According to r2SCAN meta-GGA, orthorhombic Al4P2Se4Zn(010) [C222] (remark: may be polar) has a specific surface energy of 0.86 J/m2.

At the r2SCAN meta-GGA level, rhombohedral Al2CIn2(01-18) [R-3m] shows a specific surface energy of 0.64 J/m2.

At the r2SCAN meta-GGA level, the (201) surface of TaW2Pd [P42/mmc] shows a specific surface energy of 2.86 J/m2.

According to r2SCAN meta-GGA, rhombohedral Ni3Sc(02-21) [R-3m] has a specific surface energy of 2.11 J/m2.

Measurements on Se (P3121) find a mean surface energy of 0.291 J/m² (sessile drop). At the r2SCAN+rVV10 level, the (11-20) surface of trigonal Se [P3121] shows a specific surface energy of 0.21 J/m2.

According to r2SCAN+rVV10, tetragonal Bi4Li5S9(101) [I4/mmm] has a specific surface energy of 0.37 J/m2.

At the r2SCAN meta-GGA level, the (001) surface of scheelite-type HfSiO4 [I41/a] shows a specific surface energy of 1.19 J/m2.

At the r2SCAN+rVV10 level, the (112) surface of MgAlBO4 [Pnma] shows a specific surface energy of 1.85 J/m2.

According to r2SCAN meta-GGA, rhombohedral AlF6Ga(10-14) [R-3] has a specific surface energy of 1.04 J/m2.

According to DFT (PBEsol), orthorhombic Co2GaLu2(112) [Immm] (NM calculation) has a specific surface energy of 1.55 J/m2.

According to r2SCAN meta-GGA, monoclinic La4O7Pd(20-3) [C2/m] has a specific surface energy of 0.95 J/m2.

At the DFT-LDA level, hexagonal MoTe(21-30) [P63/m] shows a specific surface energy of 0.05 J/m2.

According to r2SCAN meta-GGA, tetragonal Mo2RuTi2(215) [I4/mmm] has a specific surface energy of 2.99 J/m2.

According to r2SCAN meta-GGA, the (001) surface of Ba2La7As3Se6 [I4/mmm] has a specific surface energy of 0.30 J/m2.

According to DFT-LDA, tetragonal Pt5SiTi(113) [P4/mmm] has a specific surface energy of 2.22 J/m2.

According to r2SCAN meta-GGA, tetragonal AlOs2Re2V3(118) [I4/mmm] has a specific surface energy of 3.25 J/m2.